Simulation summary

When a Ga atom (bonded to 5 O; 3.78 Å from the defect) at an O vacancy holding one H (charge +1; as H on metal; the missing O was bonded to 2 In and 2 Ga; nearest metals Ga at 1.9 Å, In at 2.2 Å, Ga at 2.6 Å, In at 2.8 Å and In at 3.5 Å) in amorphous InGaZnO4 quenched at 270 K/ps is calculated with LAK on r2SCAN geometries (remark: such values missed their lab check; a learned potential made the glass), the ⁷¹Ga quadrupolar coupling constant C_Q is -19.8 MHz. We ran r2SCAN+rVV10 on the etch step (*O)SiF3 + CH2F2(g) → *OCH2F + SiF4(g) (CH2F2 breaking the last Si-O back bond; once the site has reacted with 2 HF) on OH-terminated amorphous SiO2 (4.1 OH nm⁻²) (at the Si that starts bonded to F at 1.56, F at 1.57, F at 1.57 and O at 1.60 Å, whose 1.60 Å bond breaks, 1.45 nm² cell) (remark: not checked against measurements; a better way to the gas may need less; one patch of a glass that a learned potential made; one site of one small amorphous model; the surface is metastable, as it has a lower form) and found that its desorption energy of the gas-phase product is 0.42 eV. We ran rev-vdW-DF2//r2SCAN+rVV10 on H2S adsorbed on Ge(100)-(2×1), with one Cl on each dimer atom (coverage 0.78 per nm², intact) (remark: not checked against measurements) and found that its adsorption energy (negative if bound) is -0.15 eV. We ran DFT (r2SCAN) on a H–N defect pair (H_{i}–N_{i}) in AlN (aluminum nitride) (charge -2, Cs symmetry, local vibrational mode: the 3rd highest of 4) and found that its ω_harm is 1200 cm⁻¹ and its vibrational wavenumber in the harmonic approximation using a cell with 72 sites and a single k point is 1198 cm⁻¹. When Li9Al4 (space group C2/m) (r2SCAN structure, axes b < c < a) is calculated with DFT (PBEsol), the mean Fermi velocity vF is 7.06 ×10⁵ m/s. We ran a collision-limit estimate on ωB97M(2)//PBE0-D3(BJ) on the gas-phase reaction [Sr(OEt)2]2 → 2 Sr(OEt)2 (remark: not checked against measurements) and found that its log10 k∞ (s⁻¹), upper bound, 200 °C is -6.8, its log10 k∞ (s⁻¹), upper bound, 300 °C is -2.0 and its log10 k∞ (s⁻¹), upper bound, 400 °C is 1.4. When Cr on Ga's site in β-Ga2O3 (space group C2/m) (charge 0, spin 3/2, on the Ga site with 6 O at a mean 2.00 Å, about Cs symmetry, nucleus: Ga with 4 O at 1.83 to 1.87 Å, 3.34 Å from the atom with the most spin, mean of 2 alike) is calculated with hybrid DFT (HSE06) (remark: the isotropic part lacks core polarization), the principal value of A(⁶⁹Ga) closest to zero is 6.68 MHz, the gallium-69 hyperfine parameter along the principal axis of second-strongest coupling is 6.97 MHz and the gallium-69 hyperfine parameter along the principal axis of strongest coupling is 9.18 MHz. We ran RPBE//rev-vdW-DF2 on the H dissociation step AlH(N(CH3)3)(ad) → Al(N(CH3)3)(ad) + H(ad) on the Al/Sc-terminated Al3Sc(111) slab and found that its energy barrier for the surface reaction from the adsorbed initial state is 0.32 eV. We ran RPBE ΔSCF on r2SCAN+rVV10 geometries on a C atom (in C5H7O; bonded to 2 C, and to Ta of the surface) of reacted acetylacetone (enol) (split into C5H7O (on Ta) and OH (on Ta)) on distorted form of the adsorbate-free c-TaN(100) surface (coverage 0.65 per nm²) (remark: its lab check passed, but had no case like this; the thin slab distorts; the surface is metastable, as it has a lower form; the slab is probably too thin, so it may be 0.4 eV off; other products may be lower) and found that its C 1s BE (vs. EF, one-point calibration to experiment) is 282.74 eV. We ran PBE0-D3(BJ)//ωB97X-D3(BJ) on Cl-atom loss on electron ionization of gaseous PbOCl (products: PbO⁺ + Cl + 2 e⁻) (remark: not checked against measurements) and found that its minimum energy thermochemically required for the reaction at 0 K is 11.08 eV. When an O atom (bonded to 2 In and 2 Ga; 3.76 Å from the defect) at interstitial H (charge -1; as H on metal; nearest metals Ga at 1.6 Å, Ga at 2.5 Å, Ga at 2.5 Å, In at 2.9 Å and Ga at 3.2 Å) in indium gallium oxide (amorphous, 1 In per 1 Ga) is calculated with HSE06 on r2SCAN geometries (remark: such values missed their lab check; a learned potential made the glass; usually not the lowest form at this charge), the nuclear quadrupole coupling constant C_Q of ¹⁷O is -1.95 MHz. We ran ωB97M-V//PBE0-D3(BJ) on the gas-phase reaction W(NEt2)6 → W(NHEt)(NEt2)5 + C2H4 (remark: not checked against measurements) and found that its reaction enthalpy change, ΔH_rxn (298 K) is 41.6 kJ mol⁻¹, its reaction free energy at 298 K and 1 bar is -15 kJ mol⁻¹, its reaction free energy at 500 K and 1 bar is -54 kJ mol⁻¹ and its reaction free energy at 700 K and 1 bar is -93 kJ mol⁻¹.